Computed values

We ran CHGNet 0.3.0 (machine-learned potential) on CuIr7 (space group Fm-3m) (-3% biaxial strain in the (001) plane) and found that its elastic strain energy is 28.75 meV atom⁻¹ and its average in-plane stress (tensile positive) is -11.01 GPa. When ordered Sn₀.₂Si₀.₈ (space group I4₁/amd, No. 141) is calculated with PET-MAD-S 1.6 (machine-learned potential), the bulk modulus is 75 GPa. When Ga₂Si₂O₇ (space group C2/m, No. 12) (ε_[001] = -2.4%, uniaxial) is calculated with TASK, the theoretical smallest valence-to-conduction band gap at the same k-point is 5.777 eV. When Sn₂CoLa₆ (space group P-62m, No. 189) (+1.5% equibiaxial strain in (0001), other strain components zero) is calculated with r2SCAN, the density of states N(E) averaged over approximately EF ± 0.2 eV is 1.291 states/eV per atom, the elastic strain energy is 4.580 meV atom⁻¹ and the average in-plane stress (tensile positive) is 1.529 GPa.